DFT results

- GaInZnCu4Mn [P4/mmm]: GGA-PBEsol electronic density of states near the Fermi level (within about 0.2 eV) 0.361 states/eV per atom, spin polarization P close to the Fermi level -20.65 %, largest atomic spin magnetic moment 3.316 μ_B
- RuY [Pm-3m], -2.25% uniaxial strain along [111]: SCAN electronic density of states near the Fermi level (within about 0.2 eV) 0.679 states/eV per atom, average electron speed at the Fermi level 6.798 10⁵ m/s, E_strain 3.408 meV per atom, uniaxial stress (+ tensile, − compressive) -2.911 GPa